HSE06@PBE gives a chalcopyrite MgSiAs2(110) slab (10.5 Å thick layer) an ionization potential of 5.6 eV. LDA gives a (0001) surface slab of VSi2 (ca. 8 Å thick) a calculated band-gap energy of 0.0 eV. PBE gives the neutral H_i defect in Ir2TiWO8 (Immm) (calculated in a cell of 24 atoms) a density of states within about 0.4 eV of the Fermi energy of 0.278 states/eV per atom. HSEsol gives rock-salt LiCl (Fm-3m) a calculated smallest valence-to-conduction band gap at the same k-point of 7.781 eV. Measurements on it find a band gap of 9.4 eV (rock salt, mostly low-temperature values).